Simulation summary

3-layer stack of GaSe in AbbA CaaC AccA stacking, sites lettered from the bottom, anions in capitals by DFT (LDA) (remark: not checked against measurements) → lattice constant a (taken from the isolated layer and kept fixed) 3.706 Å, ΔV (top vacuum − bottom vacuum) 30.1 mV, vertical electric polarisation P_2D (upwards taken as positive) 0.267 pC/m
W (Im-3m), free-standing 0.67 nm thick (110) film, 3 atomic layers, with 7 H atoms/nm² adsorbed in an ordered layer on the top face by RPBE on rescaled r2SCAN geometries → DOS at E_F per conductor atom 0.804 states/(eV atom)
Ni(Me-amd) adsorbed on Ni(111), Me-amd: N,N'-dimethylacetamidinate by r2SCAN+rVV10//rev-vdW-DF2 (remark: the same calculation in rev-vdW-DF2 missed its lab check) → formation energy w.r.t. Ni(s) + CH4(g) + NH3(g) + H2(g) 4.50 eV
perovskite-phase KNbO3, (001) film at -3% biaxial strain, space group P4mm, pseudocubic axes a ≤ b by DFT (LDA) (remark: the same calculation in PBEsol on the r2SCAN+rVV10 structure missed its lab check) → optical dielectric constant along the a axis 5.81, ion-clamped dielectric constant along b 5.81, ε_∞ (E ∥ c) 4.71
amorphous Ga2O3, O atom (bonded to 3 Ga; 3.67 Å from the defect) at an O vacancy holding one H (charge +1; as H on metal; the missing O was bonded to 3 Ga; nearest metals Ga at 1.7 Å, Ga at 2.0 Å, Ga at 2.0 Å, Ga at 2.9 Å and Ga at 3.1 Å) by DFT-r2SCAN (remark: such values missed their lab check; a learned potential made the glass; the sign means little, as η is near 1) → NQCC C_Q for ¹⁷O -2.75 MHz, EFG asymmetry parameter η 0.98
tetragonal (P42/nmc) HfO2 with Ce on 12.5% of the cation sites, clamped to the polar phase's (111) plane at 0% biaxial strain, in its own lowest orientation, one quasi-random Hf28Ce4O64 cell by r2SCAN+rVV10 (remark: not checked against measurements; the tetragonal cell is distorted, and is tetragonal only on average) → shortest lattice parameter of the pseudocubic cell 5.116 Å, intermediate pseudocubic lattice parameter 5.129 Å, longest pseudocubic lattice parameter 5.186 Å
gas-phase reaction PtBr2 → PtBr + Br by a collision-limit estimate on PBE0-D3(BJ) (remark: not checked against measurements; spin-orbit coupling is treated only roughly) → common logarithm of an upper bound on the high-pressure-limit rate constant in s⁻¹ at 200 °C -15.9, common logarithm of an upper bound on the high-pressure-limit rate constant in s⁻¹ at 300 °C -10.1, common logarithm of an upper bound on the high-pressure-limit rate constant in s⁻¹ at 400 °C -6.1
HCHO adsorbed on the Co/Si termination of CoSi(100) by detailed balance with unit sticking on optB88-vdW//rev-vdW-DF2 (remark: the same calculation in rev-vdW-DF2 missed its lab check on binding energies) → log10(k_des/s⁻¹) at 200 °C 2.3, log10(k_des/s⁻¹) at 300 °C 4.9, log10(k_des/s⁻¹) at 400 °C 6.6
CTa (Fm-3m, #225), titanium atoms randomly occupying tantalum lattice sites, 2.9 per 100 lattice sites, or 6% of the Ta sites by DFT-PBEsol → atomic RMSD from ideal lattice sites 0.01 Å, largest principal strain against the perfect crystal at equal volume (in any cell, uncertain by up to 2 points) 0.2 %
gaseous IrO(OH), name: hydroxooxoiridium by ωB97M-V without VV10//ωB97X-D3(BJ) → permanent dipole moment 3.47 D
α-cristobalite SiO2(101) surface with 4.9 single silanol groups per nm², band of the O-H stretch of weakly hydrogen-bonded OH bonded to Si (2 modes per cell) at the reacting site after the step O-H* + Si(nPr)(OMe)3 → O-Si(nPr)(OMe)2* + MeOH, 1.6 nm² cell by DFT-PBEsol (remark: the product may have lower forms) → average interatomic distance in the bonds that stretch 0.981 Å
α-PbO2-type TiO2 with 4 Ga for Ti and 2 O vacancies in 8 formula units, lowest arrangement found, stress-free by r2SCAN+rVV10 (remark: this method missed its lab check; the rutile cell is probably only metastable; the α-PbO2-type cell is probably only metastable; the α-PbO2-type cell is partly reconstructed; these methods wrongly put other TiO2 phases below rutile; the α-PbO2-type cell's phonons weren't tested) → energy relative to rutile -221.9 meV per formula unit
amorphous InGaZnO_x (In/Ga/Zn molar ratio 2/1/1), O atom (bonded to 1 In and 2 Ga; 3.40 Å from the defect) at interstitial H (charge -1; as a hydroxyl; nearest metals Zn at 2.5 Å, Zn at 2.6 Å, In at 2.6 Å, In at 2.8 Å and Ga at 2.8 Å) by DFT-r2SCAN (remark: such values missed their lab check; a learned potential made the glass; metals trap two of the electrons, and in HSE06 such forms are almost never as stable as charge +1; includes a lasting rearrangement of the glass) → NQCC C_Q for ¹⁷O 5.76 MHz, EFG asymmetry parameter η 0.42
XeF2 adsorbed on Si(111), with one H on each top Si atom, coverage 0.87 per nm², intact by ωB97M-V//r2SCAN+rVV10 (remark: not checked against measurements; at best metastable, as a reacted form is lower in r2SCAN+rVV10) → adsorption energy, negative when adsorption is favourable -0.23 eV
amorphous InGaZnO_x (In/Ga/Zn molar ratio 2/1/2), In atom (with a share of the trapped electrons; neighbours O at 2.14, 2.15, 2.20 and 2.34 Å; nearest metal Ga at 2.69 Å; 1.87 Å from the defect) at an O vacancy holding one H (charge -1; as H on metal; the missing O was bonded to 1 In, 1 Ga and 2 Zn; nearest metals Ga at 1.5 Å, In at 1.9 Å, Zn at 2.2 Å, In at 3.0 Å and In at 3.6 Å) by r2SCAN ΔSCF (remark: not checked against measurements; a learned potential made the glass; metals trap two of the electrons, and in HSE06 such forms are almost never as stable as charge +1; without the cell's charged background, about 0.2 eV higher per unit of positive charge) → indium 3d core-level binding energy minus its mean value in the film without defects -0.22 eV
amorphous In-Ga oxide (In:Ga = 1:1), O atom (bonded to 2 In and 2 Ga; 3.90 Å from the defect) at an O vacancy holding one H (charge +1; as H on metal; the missing O was bonded to 3 In; nearest metals In at 2.0 Å, In at 2.2 Å, In at 2.5 Å, Ga at 3.4 Å and In at 3.4 Å) by HSE06 on r2SCAN geometries (remark: such values missed their lab check; a learned potential made the glass) → NQCC C_Q for ¹⁷O -3.04 MHz
the (307)[010] symmetric tilt grain boundary in C11b WSi2 by r2SCAN + Landauer transport (remark: this method missed its lab check on pure metals' clean boundaries; sensitive to the cell, as the crystal has few channels) → RA product 8.01 fΩ m², electron reflection coefficient R (mean) 55.5 %, area-normalized Landauer conductance 0.06930 ×10¹⁵ S/m²
Ca4In2N (I41/amd, #141), r2SCAN structure by r2SCAN + Boltzmann transport with a constant mean free path (remark: this method missed its lab check; so anisotropic that a polycrystal's value can lie far from the mean) → effective carrier density derived from the magnitude of the averaged Hall coefficient at 295 K 0.441 ×10²² cm⁻³, Hall mobility μ_H at 295 K per nanometer of mean free path 3.79 cm² V⁻¹ s⁻¹
gas-phase reaction YCp2F → YCp2 + F by r2SCAN-D4//PBE0-D3(BJ) (remark: not checked against measurements) → enthalpy of bond dissociation at 298 K 659.5 kJ/mol
near-interface Ga dangling bond with three N back-bonds at Si3N4/GaN(1-100), 0.7 Å into the GaN from interface 1, total charge 0, reaction: Ga• + H2 → Ga-H + H by DFT-HSE06 (remark: one path at one site in one model; not checked against measurements) → initial-state energy on the reaction path, measured from the bare neutral dangling bond and isolated H2 0.60 eV, reaction energy at infinite separation of reactants and products 1.53 eV
Al3O3N glass, one H2 molecule, at one cell's bottleneck, in a ring of 4 Al and 4 O atoms, centred 1.89 Å from the nearest atom of the undisturbed glass, closest contact H to O 1.96 Å by rev-vdW-DF2 on r2SCAN+rVV10 geometries (remark: not checked against measurements; a learned potential made the glass; bonds of the glass change; for the intact gas, which may also react with the glass) → gas permeation barrier, taken as the maximum insertion energy along the easiest path through the glass with respect to the free gas 2.51 eV, diffusion energy barrier ΔE_diff (top of the easiest pathway through the glass, with the lowest-energy site as zero) 2.10 eV
tin-doped tetragonal-phase HfO2 (P42/nmc), doping level 37.5% of cation sites, stress-free, one quasi-random Hf20Sn12O64 cell by HSE06 on r2SCAN+rVV10 geometries (remark: not checked against measurements; the tetragonal cell is distorted, and is tetragonal only on average) → calculated E_gap (counting any defect levels) 4.66 eV
aqueous cleavage of the Si-O bond of Si(CH3)3-OSi(OH)3 (a cluster model of a silylated oxide or low-k film) by water, 3 further explicit waters, in pure water, direct path with no adduct by ωB97M-V/C-PCM//B3LYP-D4 (remark: this method missed its lab check) → ΔG_RC relative to isolated reactants (T = 25 °C) 12.7 kJ/mol, Gibbs free energy of the transition state (Si–O formation, Si–O cleavage and 3 H transfers) relative to the separated reactants at 25 °C 157.7 kJ/mol, free energy of the product complex with respect to the isolated reactants at 25 °C 26.4 kJ/mol
reaction Co(iPr-amd)2* → Co(CH3CH(CH3)NC(CH2)NCH(CH3)CH3)(iPr-amd)* + H* on Si-terminated CoSi2(111) precovered with 5.4 Cl per nm², 1.49 nm² cell, iPr-amd: N,N'-diisopropylacetamidinate by harmonic transition-state theory on optB88-vdW//rev-vdW-DF2 (remark: the same calculation in rev-vdW-DF2 missed its lab check on clean surfaces' barriers; may be too fast, as any rise to the separated fragments isn't counted) → log10 of the probability of reaction per impinging gas molecule at 300 °C, provided the layer does not block it 0.0